Simulation summary

Within rev-vdW-DF2, the band of the skeletal bend at N bonded to two C and two Mo (mixed with the rock of CH3 bonded to N; symmetric Mo-N stretch of N bonded to two C and two Mo; one mode per cell) at the reacting site before the step NMe2* → MeN=CH2* + H* (earlier: NMe2 is adsorbed alone) on pristine Mo(110) (1.1 nm² cell) (remark: not checked against measurements) is found to have an infrared intensity (per cell, field normal to the surface) of 0.0 km/mol.